Simulation summary

formula, symmetry, case, theory, remark, result
wurtzite cadmium selenide, -, tungsten on the cadmium site (WCd), hybrid DFT (HSE06), -, "nearest-neighbour distance dNN of W (neighbour: Se), charge +2 2.45 Å; W off-site displacement, q = +2 0.02 Å; nearest-neighbour distance dNN of W (neighbour: Se), charge +1 2.49 Å; W off-site displacement, q = +1 0.12 Å"
GeAsSe, Pnna, tungsten interstitial (W_i), r²SCAN+rVV10, this charge state isn't settled, "nearest-neighbour distance dNN of W (neighbour: Se), charge +4 2.41 Å; nearest-neighbour distance dNN of W (neighbour: As), charge +2 2.35 Å; nearest-neighbour distance dNN of W (neighbour: As), charge +1 2.38 Å; nearest-neighbour distance dNN of W (neighbour: Ge), charge 0 2.46 Å; nearest-neighbour distance dNN of W (neighbour: Se), charge -1 2.27 Å; nearest-neighbour distance dNN of W (neighbour: Se), charge -2 2.29 Å"
zinc-blende ZnSe, F-43m, W on Zn's site, DD-RSH-CAM, -, "nearest-neighbour distance dNN of W (neighbour: Se), charge +2 2.43 Å; W off-site displacement, q = +2 0.05 Å; nearest-neighbour distance dNN of W (neighbour: Se), charge +1 2.48 Å; W off-site displacement, q = +1 0.12 Å; nearest-neighbour distance dNN of W (neighbour: Se), charge 0 2.51 Å; W off-site displacement, q = 0 0.04 Å"